Calculated properties

gaseous Ge(MeCp)2⁻, doublet, rearranged, anion of: bis(methylcyclopentadienyl)germanium by ωB97X-D3(BJ) => Hirshfeld charge of the germanium atom -0.04 e, Hirshfeld spin population ρ$_{spin}$(Ge) 0.74